DFT results

Q: What does LDA give for germanium-doped ZrO2, antipolar orthorhombic phase (Pbca), dopant concentration 6.25% of cation sites (clamped to the polar phase's (001) plane at -2% biaxial strain, in its own lowest orientation, one quasi-random Zr30Ge2O64 cell) (remark: not checked against measurements)?
A: The shortest edge of the pseudocubic cell is 4.898 Å, the middle edge of the pseudocubic cell is 5.070 Å and the longest edge of the pseudocubic cell is 5.123 Å.

Q: What does LDA give for tetragonal P42/nmc HfO2 with Y and Ta substituting 6.25% and 6.25% of the cations, respectively (stress-free, one quasi-random Hf28Y2Ta2O64 cell) (remark: not checked against measurements; the atoms moved further after the cell was relaxed, which leaves some stress)?
A: The shortest edge of the pseudocubic cell is 5.017 Å, the middle edge of the pseudocubic cell is 5.036 Å and the longest edge of the pseudocubic cell is 5.100 Å.

Task: estimate the r2SCAN result for baddeleyite-type (P21/c) Hf0.5Zr0.5O2 with Si substituting 6.25% of the cations and uncompensated vacancies on 1.56% of the O sites (stress-free, one quasi-random Hf15Zr15Si2O63 cell) (remark: not checked against measurements).
Answer: shortest edge of the pseudocubic cell 5.119 Å, middle edge of the pseudocubic cell 5.133 Å and longest edge of the pseudocubic cell 5.355 Å

Task: estimate the LDA result for yttrium- and fluorine-doped tetragonal Hf0.5Zr0.5O2 (space group P42/nmc) with Y on 6.25% of the cation sites and F on 3.12% of the anion sites (stress-free, one quasi-random Hf15Zr15Y2O62F2 cell) (remark: not checked against measurements).
Answer: shortest edge of the pseudocubic cell 5.037 Å, middle edge of the pseudocubic cell 5.047 Å and longest edge of the pseudocubic cell 5.118 Å

Q: What does r2SCAN give for HfO2:Sc (6.25 cat%) in the monoclinic P21/c phase with compensating V_O on 1.56% of sites (clamped to the polar phase's (111) plane at -3% biaxial strain, in its own lowest orientation, one quasi-random Hf30Sc2O63 cell) (remark: not checked against measurements; the monoclinic phase is strongly distorted)?
A: The shortest edge of the pseudocubic cell is 5.024 Å, the middle edge of the pseudocubic cell is 5.152 Å and the longest edge of the pseudocubic cell is 5.323 Å.

Task: estimate the PBEsol result for co-substituted orthorhombic HfO2 (space group Pbcn, No. 60) with 6.25% Nb occupancy of the cation sites and 3.12% N occupancy of the anion sites (stress-free, one quasi-random Hf30Nb2O62N2 cell) (remark: not checked against measurements).
Answer: shortest edge of the pseudocubic cell 4.898 Å, middle edge of the pseudocubic cell 5.190 Å and longest edge of the pseudocubic cell 5.716 Å

Q: What does HSE06 give for tetragonal (P42/nmc) ZrO2 with Yb on 18.8% of the cation sites and compensating vacancies on 4.69% of the O sites (stress-free, one quasi-random Zr26Yb6O61 cell) (remark: not checked against measurements; the tetragonal cell is distorted, and is tetragonal only on average; nearer to cubic than to tetragonal)?
A: The shortest edge of the pseudocubic cell is 5.131 Å, the middle edge of the pseudocubic cell is 5.132 Å and the longest edge of the pseudocubic cell is 5.138 Å.

Q: What does LDA give for tetragonal P42/nmc HfO2 with Mg substituting 3.12% of the cation sites and charge-compensating vacancies on 1.56% of the O sites (clamped to the polar phase's (111) plane at +1% biaxial strain, in its own lowest orientation, one quasi-random Hf31MgO63 cell) (remark: not checked against measurements; the tetragonal cell is distorted, and is tetragonal only on average)?
A: The shortest edge of the pseudocubic cell is 5.008 Å, the middle edge of the pseudocubic cell is 5.044 Å and the longest edge of the pseudocubic cell is 5.114 Å.

Q: What does LDA give for Si-doped polar orthorhombic Hf0.5Zr0.5O2 (Pca2₁) with Si on 6.25% of cation sites (clamped to the polar phase's (111) plane at -2% biaxial strain, in its own lowest orientation, one quasi-random Hf15Zr15Si2O64 cell) (remark: not checked against measurements)?
A: The shortest edge of the pseudocubic cell is 4.931 Å, the middle edge of the pseudocubic cell is 4.960 Å and the longest edge of the pseudocubic cell is 5.196 Å.

Q: What does r2SCAN+rVV10 give for the antipolar o-phase of ZrO2 with space group P 2_1/b 2_1/c 2_1/a (Pbca) (clamped to the polar phase's (001) plane at -3% biaxial strain, in its own lowest orientation) (remark: not checked against measurements)?
A: The shortest edge of the pseudocubic cell is 4.909 Å, the middle edge of the pseudocubic cell is 5.113 Å and the longest edge of the pseudocubic cell is 5.303 Å.

Task: estimate the r2SCAN+rVV10 result for ZrO2:Sn (6.25 cat%) in the monoclinic P21/c phase (stress-free, one quasi-random Zr30Sn2O64 cell) (remark: not checked against measurements).
Answer: shortest edge of the pseudocubic cell 5.127 Å, middle edge of the pseudocubic cell 5.220 Å and longest edge of the pseudocubic cell 5.299 Å

Q: What does PBEsol give for Hf0.5Zr0.5O2 (Pbcn, SG 60) with scandium at 6.25% of cation sites, charge neutrality being kept by oxygen vacancies at 1.56% of oxygen sites (clamped to the polar phase's (001) plane at -3% biaxial strain, in its own lowest orientation, one quasi-random Hf15Zr15Sc2O63 cell) (remark: not checked against measurements)?
A: The shortest edge of the pseudocubic cell is 4.883 Å, the middle edge of the pseudocubic cell is 5.076 Å and the longest edge of the pseudocubic cell is 5.780 Å.